- LiScRhSb in F-43m, point defect Pd(Rh), on 1 of 8 sublattice sites: HSE06 (remark: doubtful: it includes the strain energy of another functional's geometry) substitution energy 1.4 eV
- W2S3Se in P2_1/m, two-dimensional (2D) nanosheet, 1-layer: rev-vdW-DF2 (remark: doubtful) ionization potential 5.9 eV
- BaCuPS4 in I-4, neutral Cu vacancy, 28-atom cell, from the pure elements: HSE06 (remark: doubtful: it includes the strain energy of another functional's geometry) defect formation energy 0.9 eV
- Ba6PdAu2Ag in R3: r2SCAN+SOC density of states within about 0.4 eV of the Fermi level 0.680 states/eV per atom
- (11-20)-oriented Ni2CuAl2 surface in P3m1, 7.9 Å slab: vdW-DF2 density of states within about 0.2 eV of the Fermi level 0.520 states/eV per atom
- (100)-oriented TaMoO4 surface in Cmmm, 3.5 Å slab: HSE06 (remark: doubtful: it includes the strain energy of another functional's geometry) surface energy 0.9 J/m²
- K2Ag2GeSe4 in Fddd: PBEsol calculated smallest direct gap 1.011 eV
- (110)-oriented V5Mo surface in C2/m, 11.0 Å slab: optB86b-vdW work function 4.1 eV
- RhPt3 in R-3m: MACE-MPA-0 (machine-learned potential) energy of formation 0.0 eV per atom
- MgHfPd2 in Cmmm: PBEsol lattice constant a 4.595 Å, lattice constant b 4.600 Å, lattice constant c 6.480 Å, density 10.08 g/cm³, mean distance to the nearest neighbour 2.795 Å, mean distance from Hf to its 8 nearest neighbours 2.780 Å
- Pd6InSb in P-6m2: MACE-MPA-0 (machine-learned potential) elastic constant C44 25.68 GPa, Poisson's ratio (Hill average) 0.381, longitudinal speed of sound in a polycrystal 4.087 km/s, transverse speed of sound in a polycrystal 1.794 km/s, elastic Debye temperature 236.5 K
- Pd2Sn4Sb in R-3m, point defect Sb(Pd) (q = 0), 28-atom supercell: HSE06 density of states within about 0.4 eV of the Fermi level 0.359 states/eV per atom